Calculated properties

derived from G0W0@HSE06 gives Ca2BiF [P21/c] a ΔE_g (G₀W₀ − HSE06) of 0.39 eV.

derived from G0W0@HSE06 gives Hg3Se2F2 [I213] a ΔE_g (G₀W₀ − HSE06) of 0.61 eV.

derived from G0W0@HSE06 predicts that BeWO4 [P2/c] has a ΔE_g (G₀W₀ − HSE06) of 0.94 eV.

derived from G0W0@HSE06 predicts that AlV3O9 [C2/c] has a ΔE_g (G₀W₀ − HSE06) of 1.03 eV.

derived from G0W0@HSE06 gives Tl2Ge2Se5 [C2/c] a ΔE_g (G₀W₀ − HSE06) of 0.54 eV.

derived from G0W0@HSE06 predicts that BiInSe3 [P21/m] has a ΔE_g (G₀W₀ − HSE06) of 0.16 eV.

derived from G0W0@HSE06 gives BaGaF5 [P212121] a ΔE_g (G₀W₀ − HSE06) of 2.78 eV.

derived from G0W0@HSE06 gives Zn4O3S [I-42m] a ΔE_g (G₀W₀ − HSE06) of 0.74 eV.

derived from G0W0@HSE06 gives HgZn3Te4 [Pmn21] a ΔE_g (G₀W₀ − HSE06) of 0.37 eV.

derived from G0W0@HSE06 gives Mg2ZnTe3 [Cc] a ΔE_g (G₀W₀ − HSE06) of 0.70 eV.

derived from G0W0@HSE06 predicts that Ba2TeF2 [I4/mmm] has a ΔE_g (G₀W₀ − HSE06) of 1.12 eV.

derived from G0W0@HSE06 predicts that NaCuO2 [C2/m] has a ΔE_g (G₀W₀ − HSE06) of 0.72 eV.

derived from G0W0@HSE06 gives Zn2TeSe [R3m] a ΔE_g (G₀W₀ − HSE06) of 0.51 eV.

derived from G0W0@HSE06 gives MgGa2HfN4 [I-42m] a ΔE_g (G₀W₀ − HSE06) of 0.51 eV.

derived from G0W0@HSE06 predicts that RbAg2I3 [Cmcm] has a ΔE_g (G₀W₀ − HSE06) of 0.82 eV.

derived from G0W0@HSE06 predicts that Ba4BiInO8 [Cmmm] has a ΔE_g (G₀W₀ − HSE06) of 0.65 eV.

derived from G0W0@HSE06 predicts that AgZn2AlS4 [I-42m] has a ΔE_g (G₀W₀ − HSE06) of 0.56 eV.

derived from G0W0@HSE06 predicts that Cd3BeTe4 [I-42m] has a ΔE_g (G₀W₀ − HSE06) of 0.44 eV.

derived from G0W0@HSE06 predicts that Cd2Zn2TeSe3 [C2] has a ΔE_g (G₀W₀ − HSE06) of 0.47 eV.

derived from G0W0@HSE06 predicts that LaBi2O4Br [P4/mmm] has a ΔE_g (G₀W₀ − HSE06) of 0.61 eV.

derived from G0W0@HSE06 gives Sn4S5 [C2/m] (start: HSE06) a ΔE_g (G₀W₀ − HSE06) of 0.40 eV.

derived from G0W0@HSE06 gives Rb2AgVSe4 [Fddd] a ΔE_g (G₀W₀ − HSE06) of 0.47 eV.